the isolated neutral In–Hg diatomic system (lowest-energy electronic solution found, vs. two non-interacting atoms) was studied in scalar-relativistic PBE0 (remark: not checked against measurements), where its interaction energy (2.6 Å apart) equals 0.000 eV and its interaction energy (2.8 Å apart) equals -0.189 eV.
the isolated neutral Ba–La diatomic system (lowest-energy electronic solution found, vs. two non-interacting atoms) was studied in scalar-relativistic LDA (remark: not checked against measurements), where its interaction energy (0.35 Å apart) equals 10986.0 eV, its interaction energy (0.4 Å apart) equals 7562.7 eV, its interaction energy (0.45 Å apart) equals 5383.7 eV, its interaction energy (0.5 Å apart) equals 3811.5 eV, its interaction energy (0.6 Å apart) equals 2074.5 eV and its interaction energy (0.7 Å apart) equals 1253.2 eV.
Within scalar-relativistic LDA, the isolated neutral Cr–La diatomic system (lowest-energy electronic solution found, vs. two non-interacting atoms) (remark: not checked against measurements) is found to have an interaction energy (0.3 Å apart) of 8361.6 eV, an interaction energy (0.35 Å apart) of 5638.9 eV, an interaction energy (0.4 Å apart) of 3957.7 eV, an interaction energy (0.45 Å apart) of 2827.3 eV, an interaction energy (0.5 Å apart) of 2019.6 eV and an interaction energy (0.6 Å apart) of 1080.7 eV.
Within scalar-relativistic ωB97M-V, an isolated pair of neutral Cd and Ba atoms (lowest electronic state found, relative to the separate atoms) (remark: not checked against measurements) is found to have an interaction energy (2.4 Å apart) of 2.963 eV, an interaction energy (2.6 Å apart) of 1.842 eV, an interaction energy (2.8 Å apart) of 1.199 eV, an interaction energy (3 Å apart) of 0.713 eV, an interaction energy (3.25 Å apart) of 0.302 eV and an interaction energy (3.5 Å apart) of 0.087 eV.
Within scalar-relativistic LDA, an isolated pair of neutral Zn and In atoms (lowest electronic state found, relative to the separate atoms) (remark: not checked against measurements) is found to have an interaction energy (0.3 Å apart) of 9087.8 eV, an interaction energy (0.35 Å apart) of 6086.1 eV, an interaction energy (0.4 Å apart) of 4255.9 eV, an interaction energy (0.45 Å apart) of 3059.1 eV, an interaction energy (0.5 Å apart) of 2178.9 eV and an interaction energy (0.6 Å apart) of 1161.8 eV.
Within scalar-relativistic LDA, the isolated neutral Ar–Cr diatomic system (lowest-energy electronic solution found, vs. two non-interacting atoms) (remark: not checked against measurements) is found to have an interaction energy (1.8 Å apart) of 2.838 eV, an interaction energy (2 Å apart) of 1.237 eV, an interaction energy (2.2 Å apart) of 0.484 eV, an interaction energy (2.4 Å apart) of 0.169 eV, an interaction energy (2.6 Å apart) of 0.034 eV and an interaction energy (2.8 Å apart) of -0.026 eV.
Within scalar-relativistic LDA, an isolated pair of neutral Ca and Mo atoms (lowest electronic state found, relative to the separate atoms) (remark: not checked against measurements) is found to have an interaction energy (0.6 Å apart) of 848.1 eV, an interaction energy (0.7 Å apart) of 511.2 eV, an interaction energy (0.8 Å apart) of 306.0 eV, an interaction energy (0.9 Å apart) of 184.8 eV, an interaction energy (1 Å apart) of 116.2 eV and an interaction energy (1.1 Å apart) of 73.74 eV.
the isolated neutral Cd–Sn diatomic system (lowest-energy electronic solution found, vs. two non-interacting atoms) was studied in scalar-relativistic r2SCAN (remark: not checked against measurements), where its interaction energy (1.4 Å apart) equals 48.68 eV, its interaction energy (1.5 Å apart) equals 31.60 eV, its interaction energy (1.6 Å apart) equals 20.52 eV, its interaction energy (1.8 Å apart) equals 8.453 eV, its interaction energy (2 Å apart) equals 3.090 eV and its interaction energy (2.2 Å apart) equals 0.686 eV.
the isolated neutral Mn–Re diatomic system (lowest-energy electronic solution found, vs. two non-interacting atoms) was studied in scalar-relativistic MP2 (remark: not checked against measurements; lacks spin-orbit coupling, which matters here; less sure, as one determinant describes the pair poorly), where its interaction energy (1.6 Å apart) equals 6.379 eV, its interaction energy (2 Å apart) equals 2.440 eV and its interaction energy (2.2 Å apart) equals 1.324 eV.
the isolated neutral Sr–Hg diatomic system (lowest-energy electronic solution found, vs. two non-interacting atoms) was studied in scalar-relativistic PBE0 (remark: not checked against measurements), where its interaction energy (2.4 Å apart) equals 2.330 eV, its interaction energy (2.6 Å apart) equals 1.232 eV, its interaction energy (2.8 Å apart) equals 0.606 eV, its interaction energy (3 Å apart) equals 0.256 eV, its interaction energy (3.25 Å apart) equals 0.035 eV and its interaction energy (3.5 Å apart) equals -0.058 eV.
Within scalar-relativistic r2SCAN, the isolated neutral He–B diatomic system (lowest-energy electronic solution found, vs. two non-interacting atoms) (remark: not checked against measurements) is found to have an interaction energy (0.6 Å apart) of 23.54 eV, an interaction energy (0.7 Å apart) of 13.46 eV, an interaction energy (0.8 Å apart) of 8.129 eV, an interaction energy (0.9 Å apart) of 5.342 eV, an interaction energy (1 Å apart) of 3.790 eV and an interaction energy (1.1 Å apart) of 2.764 eV.
Within scalar-relativistic Hartree-Fock, the isolated neutral Na–Rb diatomic system (lowest-energy electronic solution found, vs. two non-interacting atoms) (remark: not checked against measurements) is found to have an interaction energy (3 Å apart) of 0.416 eV.
Within scalar-relativistic Hartree-Fock, the isolated neutral P–Cs diatomic system (lowest-energy electronic solution found, vs. two non-interacting atoms) (remark: not checked against measurements) is found to have an interaction energy (0.6 Å apart) of 900.7 eV, an interaction energy (0.7 Å apart) of 548.4 eV, an interaction energy (0.8 Å apart) of 350.3 eV, an interaction energy (0.9 Å apart) of 236.8 eV, an interaction energy (1 Å apart) of 166.6 eV and an interaction energy (1.1 Å apart) of 117.0 eV.
the isolated neutral Tc–I diatomic system (lowest-energy electronic solution found, vs. two non-interacting atoms) was studied in scalar-relativistic PBE0 (remark: not checked against measurements), where its interaction energy (1.4 Å apart) equals 51.02 eV, its interaction energy (1.5 Å apart) equals 33.18 eV, its interaction energy (1.6 Å apart) equals 20.93 eV, its interaction energy (1.8 Å apart) equals 6.943 eV, its interaction energy (2 Å apart) equals 0.741 eV and its interaction energy (2.2 Å apart) equals -1.856 eV.
the isolated neutral Na–Lu diatomic system (lowest-energy electronic solution found, vs. two non-interacting atoms) was studied in scalar-relativistic MP2 (remark: not checked against measurements), where its interaction energy (1.2 Å apart) equals 41.52 eV, its interaction energy (1.3 Å apart) equals 28.60 eV, its interaction energy (1.4 Å apart) equals 20.00 eV, its interaction energy (1.5 Å apart) equals 14.33 eV, its interaction energy (1.6 Å apart) equals 10.35 eV and its interaction energy (1.8 Å apart) equals 5.675 eV.
an isolated pair of neutral Xe and Ba atoms (lowest electronic state found, relative to the separate atoms) was studied in scalar-relativistic CCSD(T) (remark: not checked against measurements), where its interaction energy (1.5 Å apart) equals 73.25 eV, its interaction energy (1.6 Å apart) equals 54.71 eV, its interaction energy (1.8 Å apart) equals 29.50 eV, its interaction energy (2 Å apart) equals 16.06 eV, its interaction energy (2.2 Å apart) equals 8.810 eV and its interaction energy (2.4 Å apart) equals 4.834 eV.